The reaction Ru(tmm)(CO)3 → Ru(tmm)(CO)2* + CO (Ru(tmm)(CO)3 = tricarbonyl(trimethylenemethane)ruthenium) on bare a-HfO2 (1.19 nm² cell, gas at 10 Pa) was studied in transition-state theory on rev-vdW-DF2//r²SCAN+rVV10 (remark: this method missed its lab check on sticking probabilities; one patch of a glass that a learned potential made; the adsorbed molecule has a nearly broken bond), where its log10 of the net rate per site in s⁻¹, ignoring competing reactions (150 °C) equals -6.7, its log10 of the net rate per site in s⁻¹, ignoring competing reactions (250 °C) equals -5.6, its log10 of the net rate per site in s⁻¹, ignoring competing reactions (350 °C) equals -4.8 and its log10 of the net rate per site in s⁻¹, ignoring competing reactions (450 °C) equals -4.3. Tricarbonyl(trimethylenemethane)ruthenium adsorbed on α-cristobalite SiO2(101) with 4.9 single silanols per nm² (1.63 nm² cell, gas at 10 Pa) was studied in transition-state theory on optB88-vdW//r²SCAN+rVV10 (remark: not checked against measurements), where its log10 of the equilibrium fractional coverage by the intact molecule, ignoring reactions (250 °C) equals -6.9. The reaction Ru(tmm)(CO)3 → Ru(tmm)(CO)2* + CO* (Ru(tmm)(CO)3 = tricarbonyl(trimethylenemethane)ruthenium) at a full inhibitor layer of CF3C2H4SH (bound by CF3C2H4SH → C3H4SF3* + ½ H2; 5.6 per nm²), less one molecule per cell, on bare TiN(100) (1.78 nm² cell, gas at 10 Pa) was studied in transition-state theory on optB88-vdW//r²SCAN+rVV10 (remark: not checked against measurements; a structure isn't fully relaxed; from a constrained structure, not a true saddle; its electronic state is in doubt; with estimated vibrations), where its Arrhenius activation energy of the reaction from the adsorbed state (250 °C) equals 3.19 eV and its log10 of the rate constant of the reaction from the adsorbed state in s⁻¹ (250 °C) equals -19.5.